First-principles data

## orthorhombic Mn2Co3Al in Cmmm, (131) surface
r²SCAN results
WF: 4.6 eV

## Sc4ZnAl3 in R-3m, (01-18) surface
r²SCAN results
WF: 3.9 eV